| Formula | System | Theory | Remark | Rice-Wang ΔW_sep per solute, no solute migration to a better surface site after cleavage (< 0 embrittling) [eV] |
|---|---|---|---|---|
| bcc Mo Σ13 (431)[-111] symmetric tilt grain boundary containing Y | one solute per 1.01 nm² of boundary area | GGA-PBEsol | only its sign in r2SCAN was checked against measurements | -1.06 |